With rev-vdW-DF2, we obtain for H(ads) on Ir(111) with an existing NH coverage of 3.9 nm⁻² (surface cell area 1.03 nm²) (remark: the layer has a lower arrangement that the search missed; the search may have missed a lower arrangement of the layer) a shortest bond from adsorbate H to surface Ir of 1.61 Å.